Calculated properties

## O-doped Rh(111) (one substitutional O in the topmost layer), O relaxes off the site
BEEF-vdW on rescaled rev-vdW-DF2 geometries results
remark: the same calculation in rev-vdW-DF2 missed its lab check on pure metals
O-for-Rh substitutional energy with μ(O) = E(H₂O, gas) − E(H₂, gas) and μ(Rh) = E(solid Rh) per atom: 1.67 eV
segregation energy ΔE_seg referenced to a like site 4.3 Å beneath the surface (negative values favour this site): -2.01 eV

## single Si_Al defect 4.0 Å beneath the Al-terminated Al₃Ti(110) surface
rev-vdW-DF2 results
remark: this method missed its lab check on pure metals
formation energy of substitutional Si on the Al site (referenced to the elemental solids): -0.32 eV

## substitutional Hf at the Mo site 0.6 Å below the Si-terminated Mo₃Si(110) surface
RPBE on rescaled rev-vdW-DF2 geometries results
remark: the same calculation in rev-vdW-DF2 missed its lab check on pure metals
formation energy of substitutional Hf on the Mo site (referenced to the elemental solids): -1.05 eV
segregation energy ΔE_seg referenced to a like site 4.1 Å beneath the surface (negative values favour this site): -1.01 eV

## Nb in place of one Si atom 0.6 Å below the Si-terminated C54-TiSi2(111) surface, axes a < b < c
RPBE on rescaled rev-vdW-DF2 geometries results
remark: the same calculation in rev-vdW-DF2 missed its lab check on pure metals; the clean surface is partly reconstructed
formation energy of substitutional Nb on the Si site (referenced to the elemental solids): 1.84 eV
segregation energy ΔE_seg referenced to a like site 4.4 Å beneath the surface (negative values favour this site): 0.43 eV